DFT results

O vacancy near the interface of SiO2 on Si0.5Ge0.5(001) strained to Si, 0.9 Å into the Si0.5Ge0.5 from interface 1, total charge 0, reaction: among the atoms of Si-Si + NH3, a step that breaks N-H and forms Si-H / HSE06 (remark: one path at one site in one model; not checked against measurements) / energy of the initial state relative to the neutral site alone and NH3 in the gas -0.14 eV / energy of the final state relative to the neutral site alone and NH3 in the gas -0.51 eV